Task: estimate the PBEsol ΔSCF on r²SCAN+rVV10 geometries result for a C atom (in C9H24HfN3; bonded to 3 H and N; one of 3 alike) of the adsorbed product of the step Si-H* + Hf(NEtMe)4 → Si-Hf(NEtMe)3* + HNEtMe on 2×1-reconstructed Si(100) slab with both atoms of every dimer singly H-terminated (coverage 0.85 per nm²) (remark: not checked against measurements; the product may have lower forms).
Answer: core-level C 1s binding-energy shift (relative to C bonded to 3 H and N in gaseous Hf(NEtMe)4) -0.42 eV

Task: estimate the r²SCAN ΔSCF on r²SCAN+rVV10 geometries result for a C atom (in C6H18HfN3; bonded to 3 H and N; one of 6 alike) of the adsorbed product of the step Hf(NMe2)4 → Hf(NMe2)3* + NMe2* on clean (100)-oriented TiN surface (coverage 0.86 per nm²) (remark: not checked against measurements; the program warned about the relaxation's electronic state; the product may have lower forms; the hole is probably overscreened in this small cell).
Answer: core-level C 1s binding-energy shift (relative to C bonded to 3 H and N in gaseous Hf(NMe2)4, after adding the adsorbate-free surface's work function) -1.56 eV and final-state (screening) part of the C 1s shift (relative to C bonded to 3 H and N in gaseous Hf(NMe2)4, after adding the adsorbate-free surface's work function) -2.04 eV

Q: What does HSE06 ΔSCF on r²SCAN+rVV10 geometries give for a C atom (bonded to 2 C and N) of intact adsorbed aniline on amorphous InGaZnO4 surface with OH at an areal density of 6.9 nm⁻² (coverage 0.86 per nm²) (remark: not checked against measurements; one small patch, and a learned potential made the glass; the surface is metastable, as it has a lower form)?
A: The core-level C 1s binding-energy shift (relative to C bonded to N and 2 C in gaseous aniline) is -0.23 eV.

Q: What does r²SCAN ΔSCF on r²SCAN+rVV10 geometries give for a C atom (in C2H6GaO; bonded to 3 H and C) of the adsorbed product of the step O-GaEt2* + H2O → O-GaEt(OH)* + C2H6 (earlier: GaEt3 binds at O-H and loses Et as C2H6) on hydroxylated α-cristobalite SiO2(101) (single silanols, 4.9 OH/nm²) (coverage 0.61 per nm²) (remark: not checked against measurements; the product may have lower forms)?
A: The core-level C 1s binding-energy shift (relative to C bonded to 3 H and C in gaseous GaEt3) is -0.08 eV, the initial-state part of the C 1s shift (relative to C bonded to 3 H and C in gaseous GaEt3) is 0.51 eV and the final-state (screening) part of the C 1s shift (relative to C bonded to 3 H and C in gaseous GaEt3) is -0.59 eV.

Q: What does r²SCAN ΔSCF on r²SCAN+rVV10 geometries give for a C atom (bonded to O and Ru, and to 2 Mo of the surface) of intact adsorbed tricarbonyl(1,3-cyclohexadiene)ruthenium on Mo(110) with half a monolayer of O adsorbed at three-fold hollows in a (2×1) pattern (coverage 0.89 per nm²) (remark: not checked against measurements; at best metastable, as a reacted form is lower)?
A: The core-level C 1s binding-energy shift (relative to C bonded to O and Ru in gaseous Ru(chd)(CO)3, after adding the adsorbate-free surface's work function) is -2.60 eV, the initial-state part of the C 1s shift (relative to C bonded to O and Ru in gaseous Ru(chd)(CO)3, after adding the adsorbate-free surface's work function) is 0.70 eV and the final-state (screening) part of the C 1s shift (relative to C bonded to O and Ru in gaseous Ru(chd)(CO)3, after adding the adsorbate-free surface's work function) is -3.30 eV.

Task: estimate the RPBE ΔSCF on r²SCAN+rVV10 geometries result for a C atom (bonded to 2 H, C and Ru; one of 2 alike) of intact adsorbed tricarbonyl(2,3-dimethylbutadiene)ruthenium on Ru(0001) slab with an ordered (2×2) overlayer of O adatoms in threefold hcp positions (¼ monolayer) (coverage 0.99 per nm²) (remark: not checked against measurements; at best metastable, as a reacted form is lower).
Answer: core-level C 1s binding-energy shift (relative to C bonded to 2 H, C and Ru in gaseous Ru(dmbd)(CO)3, after adding the adsorbate-free surface's work function) -0.99 eV

Task: estimate the r²SCAN ΔSCF on r²SCAN+rVV10 geometries result for a C atom (bonded to H and 2 C, and to Rh of the surface; one of 2 alike) of intact adsorbed thiophene on pristine rhodium (111) substrate (coverage 1.01 per nm²) (remark: not checked against measurements; at best metastable, as a reacted form is lower).
Answer: core-level C 1s binding-energy shift (relative to C bonded to H and 2 C in gaseous thiophene, after adding the adsorbate-free surface's work function) -0.80 eV, initial-state part of the C 1s shift (relative to C bonded to H and 2 C in gaseous thiophene, after adding the adsorbate-free surface's work function) 2.20 eV and final-state (screening) part of the C 1s shift (relative to C bonded to H and 2 C in gaseous thiophene, after adding the adsorbate-free surface's work function) -3.00 eV

Q: What does RPBE ΔSCF on r²SCAN+rVV10 geometries give for a C atom (in C5MoO5; bonded to O and Mo, and to Pt of the surface; one of 3 alike) of the adsorbed product of the step Mo(CO)6 → Mo(CO)5* + CO* on pristine platinum (111) substrate (coverage 0.94 per nm²) (remark: not checked against measurements; the program warned about the relaxation's electronic state; the product may have lower forms)?
A: The core-level C 1s binding-energy shift (relative to C bonded to O and Mo in gaseous hexacarbonylmolybdenum, after adding the adsorbate-free surface's work function) is -2.19 eV.

Task: estimate the PBEsol ΔSCF on r²SCAN+rVV10 geometries result for a C atom (in C10H8Co; bonded to H, 2 C and Co; one of 8 alike) of reacted CoCp2 (split into C10H8Co (on Ru) and 2 × H (on Ru)) on clean (110)-oriented RuAl surface (coverage 1.00 per nm²) (remark: not checked against measurements; other products may be lower).
Answer: core-level C 1s binding-energy shift (relative to C bonded to 4 H in gaseous CH4, after adding the adsorbate-free surface's work function) -1.42 eV

Task: estimate the r²SCAN ΔSCF on HSE06 geometries result for a C atom (bonded to 4 Si at 1.82 to 2.01 Å; 1.8 Å from the defect's centre; 1.2 Å into the 4H-SiC from the interface at the Si face (0001) of 4H-SiC) at a Si dangling bond (backed by three C) (charge +1; 1.1 Å into the 4H-SiC from the interface at the Si face (0001) of 4H-SiC) in a stack of SiO2/4H-SiC structure (polar faces) after nitridation (remark: atoms' shifts narrowly missed their lab check; one small model of the interface).
Answer: core-level C 1s binding-energy shift (relative to the mean line inside the 4H-SiC without the defect) 1.23 eV

Task: estimate the r²SCAN ΔSCF on r²SCAN+rVV10 geometries result for a C atom (bonded to 3 H and C) of intact adsorbed EtI on monoclinic HfO2(-111) hydroxylated to 2.3 bridged and 2.3 terminal OH groups/nm² (coverage 0.76 per nm²) (remark: not checked against measurements).
Answer: core-level C 1s binding-energy shift (relative to C bonded to 3 H and C in gaseous EtI) -0.94 eV, initial-state part of the C 1s shift (relative to C bonded to 3 H and C in gaseous EtI) 0.15 eV and final-state (screening) part of the C 1s shift (relative to C bonded to 3 H and C in gaseous EtI) -1.09 eV

Q: What does HSE06 ΔSCF on r²SCAN+rVV10 geometries give for a C atom (bonded to 3 H and O; one of 4 alike) of intact adsorbed Hf(OMe)4 on amorphous Al2O3 surface with OH at an areal density of 7.2 nm⁻² (coverage 0.90 per nm²) (remark: not checked against measurements; one small patch, and a learned potential made the glass; the surface is metastable, as it has a lower form; partly dissociated, with a bond stretched by over 18%; a bond of the surface opens)?
A: The core-level C 1s binding-energy shift (relative to C bonded to 3 H and O in gaseous Hf(OMe)4) is -0.64 eV.

Q: What does r²SCAN ΔSCF on r²SCAN+rVV10 geometries give for a C atom (in C2H5; bonded to 3 H and C) of reacted ZnEt2 (split into C2H5Zn (on Co and Si) and C2H5 (on Si)) on bare CoSi2(111), ending in a Si-Co-Si trilayer (coverage 0.91 per nm²) (remark: not checked against measurements; other products may be lower)?
A: The core-level C 1s binding-energy shift (relative to C bonded to 3 H and C in gaseous ZnEt2, after adding the adsorbate-free surface's work function) is -1.25 eV, the initial-state part of the C 1s shift (relative to C bonded to 3 H and C in gaseous ZnEt2, after adding the adsorbate-free surface's work function) is 0.79 eV and the final-state (screening) part of the C 1s shift (relative to C bonded to 3 H and C in gaseous ZnEt2, after adding the adsorbate-free surface's work function) is -2.04 eV.

Task: estimate the r²SCAN ΔSCF on r²SCAN+rVV10 geometries result for a C atom (bonded to H and 2 C, and to N of the surface) of intact adsorbed RuCp2 on bare β-Si3N4(0001) (coverage 0.67 per nm²) (remark: not checked against measurements; the surface is metastable, as it has a lower form; partly dissociated, with a bond stretched by over 18%).
Answer: core-level C 1s binding-energy shift (relative to C bonded to H, 2 C and Ru in gaseous RuCp2) 1.43 eV, initial-state part of the C 1s shift (relative to C bonded to H, 2 C and Ru in gaseous RuCp2) 2.37 eV and final-state (screening) part of the C 1s shift (relative to C bonded to H, 2 C and Ru in gaseous RuCp2) -0.94 eV

Q: What does r²SCAN ΔSCF on r²SCAN+rVV10 geometries give for a C atom (in C2F3O2; bonded to 3 F and C) of reacted CF3COOH (split into C2F3O2 (on Ir) and H (on O)) on 0.25 ML O(fcc)/Ir(111)-(2×2) (coverage 0.98 per nm²) (remark: not checked against measurements; other products may be lower)?
A: The core-level C 1s binding-energy shift (relative to C bonded to 3 F and C in gaseous CF3COOH, after adding the adsorbate-free surface's work function) is -1.60 eV, the initial-state part of the C 1s shift (relative to C bonded to 3 F and C in gaseous CF3COOH, after adding the adsorbate-free surface's work function) is 0.41 eV and the final-state (screening) part of the C 1s shift (relative to C bonded to 3 F and C in gaseous CF3COOH, after adding the adsorbate-free surface's work function) is -2.01 eV.

Q: What does r²SCAN ΔSCF on r²SCAN+rVV10 geometries give for a C atom (bonded to 2 C and N) of intact adsorbed aniline on clean (10-10)-oriented AlN surface (coverage 1.08 per nm²) (remark: not checked against measurements; less sure, as electrons probably drifted into a level that the hole pulls down)?
A: The core-level C 1s binding-energy shift (relative to C bonded to N and 2 C in gaseous aniline) is 0.22 eV and the final-state (screening) part of the C 1s shift (relative to C bonded to N and 2 C in gaseous aniline) is -1.53 eV.